crystal, system, method, remark, atoms-in-molecules (AIM) charge on Si in the ground state [e], "Bader charge on core-ionised Si, counting the hole's positive charge [e]"
bare TiSi2 (001) substrate (C54 phase), "surface Si atom (bonded to 4 Ti and 2 Si, and to 2 C and Co of the adsorbate; level with the adsorbate-free surface's top heavy atom) beside intact adsorbed dicobalt hexacarbonyl tert-butylacetylene, coverage 0.64 per nm²", r2SCAN on r2SCAN+rVV10 geometries, "the thin slab distorts; the surface is metastable, as it has a lower form; partly dissociated, with a bond stretched by over 18%", 0.33, -0.46